{"compound": "Pt3Hg5", "space_group": "Cmmm", "method": "r2SCAN meta-GGA", "volume [Å³ per atom]": 18.8}
{"compound": "orthorhombic Cu2CdSiS2Se2", "space_group": "Fmm2", "method": "DFT (PBEsol)", "volume [Å³ per atom]": 20.3}